{"formula": "W3B", "sg": "Pnma, #62", "case": "no spin", "xc": "r2SCAN meta-GGA", "volumetric mass density [g/cm³]": 17.55, "E_coh [eV per atom]": 7.62, "N(E_F) [per eV per atom]": 0.46}
{"formula": "B1 SiC", "case": "no spin", "experiment": "SiC (6H, P63mc): density 3210 kg/m³ (300 K); SiC (phase not stated): cohesive energy 6.34 eV per atom", "xc": "r2SCAN meta-GGA", "volumetric mass density [g/cm³]": 4.08, "E_coh [eV per atom]": 5.62, "N(E_F) [per eV per atom]": 0.123}
{"formula": "CaTiN2", "sg": "R-3m, #166", "xc": "DFT (PBE)", "volumetric mass density [g/cm³]": 4.13, "E_hull (compound itself excluded from the hull) [meV per atom]": 45, "E_coh [eV per atom]": 5.79, "N(E_F) [per eV per atom]": 0.01}
{"formula": "Cd2TcO4", "sg": "Pbam, #55", "xc": "r2SCAN meta-GGA", "volumetric mass density [g/cm³]": 7.45, "E_hull (compound itself excluded from the hull) [meV per atom]": 4, "E_coh [eV per atom]": 4.26}
{"formula": "CaAuSb", "sg": "P63mc", "xc": "DFT (PBE)", "volumetric mass density [g/cm³]": 7.86, "E_hull (compound itself excluded from the hull) [meV per atom]": -141, "E_coh [eV per atom]": 3.37, "N(E_F) [per eV per atom]": 0.03}
{"formula": "Bi2Sb2Te3Se3", "sg": "R3m", "xc": "r²SCAN+rVV10", "volumetric mass density [g/cm³]": 6.86, "E_hull (compound itself excluded from the hull) [meV per atom]": 2, "E_coh [eV per atom]": 2.92}
{"formula": "LaTaO4", "sg": "Cmcm, #63", "xc": "DFT (PBE)", "volumetric mass density [g/cm³]": 7.27, "E_hull (compound itself excluded from the hull) [meV per atom]": 29, "E_coh [eV per atom]": 7.35}
{"formula": "Al3CrO6", "sg": "R-3, #148", "xc": "r²SCAN+U", "volumetric mass density [g/cm³]": 4.32, "E_hull (compound itself excluded from the hull) [meV per atom]": 9}